formula, symmetry, system, method, remark, result
YZrPtPd, F-43m, -, vdW-DF2, -, density of electronic states g(E) within roughly 0.2 eV on either side of the Fermi level 0.925 states/eV per atom; avg. Fermi velocity vF 3.829 10⁵ m/s
Co2Ga3Ni, P4/mmm, -, r²SCAN, -, lowest zone-centre optic mode frequency (negative when imaginary) 113.3 cm-1
V4AuSnC2, P-6m2, -, r²SCAN, -, a-axis length 3.018 angstrom; c-axis lattice parameter 13.04 angstrom; crystallographic density Dx 8.774 g cm⁻³; nearest-neighbor distance averaged over all atoms 2.224 angstrom
Mo9NbW2, Immm, +0.75% biaxial strain parallel to (010), PET-OMat-S (machine-learned potential), without LO-TO splitting, highest-frequency Γ mode without LO–TO splitting 254 cm-1